compound, functional, remark, result
AuCu on SiGe(001), r2SCAN, -, interface energy 0.68 J/m²
P42/mnm RuO2(101) on I-43m Li3NbO4(110), r2SCAN+rVV10, this method failed a lab check: work of separation, work of separation 0.79 J/m²
amorphous Ho0.7Tb0.3O1.5 on GaN, r2SCAN, a learned potential made the glass, insulator density 8.391 g/cm³; insulator's optical permittivity 3.852
P63/mmc InSe(0001) on P2/c GdTaO4(010), r2SCAN+rVV10 with HSE06 band edges, 4f levels left out, valence offset (film less substrate) 2.63 eV; conduction offset (film less substrate) -1.85 eV